Computed values

[PET-OMat-S (machine-learned potential)] GaSe (P6₃/mmc): formation energy per atom = -0.3 eV per atom; vs experiment: GaSe (phase not stated): formation enthalpy -38 kcal/mol (298 K)
[r2SCAN meta-GGA] YAu2InAl (P4/nmm): average volume per atom = 21 Å3/atom
[optB88-vdW+SOC] Y₂MnNi₄Sb₃ (P-4m2): magnetic moment per atom = 0.4 μB/atom
[r2SCAN meta-GGA] HfGeO₄ (I4₁/a), sheared by +6.75% between the [110] and [001] axes: strain energy = 11.98 meV per atom, shear stress = 5.301 GPa
[DFT (PBEsol)] MoIr₂Co (Amm2): formation energy per atom = -0.3 eV per atom
[DFT (PBEsol)] InGaAl₁₀N₁₀As₂ (P1), uniaxial strain ∥ [100]: +2%: near-Fermi-level density of states (DOS, window half-width ≈ 0.4 eV) = 0.072 states/eV per atom, strain energy = 2.137 meV per atom, uniaxial stress σ (positive in tension) = 2.941 GPa
[MACE-MPA-0 (machine-learned potential)] AgInSeTe (R3m), (0001)-plane biaxial strain: +1.2%: strain energy = 2.033 meV per atom, avg. in-plane stress (+ = tension) = 0.849 GPa
[PET-OMat-S (machine-learned potential)] SnSi₂ (P6/mmm) (remark: doubtful: it relaxed to a cell whose proportions differ from the given one's by over 8%): average volume per atom = 21 Å3/atom
[r2SCAN+rVV10] Ge₂Te (Cmcm): average volume per atom = 28 Å3/atom
[PET-MAD-S 1.6 (machine-learned potential)] Fr3YLu2S6 (C2/m), at 4 GPa: average volume per atom = 27 Å3/atom
[DFT-LDA] WNb₂Ge₂Si₄ (C2/m), uniaxial strain ∥ [001]: +1%: near-Fermi-level density of states (DOS, window half-width ≈ 0.2 eV) = 0.277 states/eV per atom
[r2SCAN+rVV10] GaSbSe (Cm): formation energy per atom = -0.4 eV per atom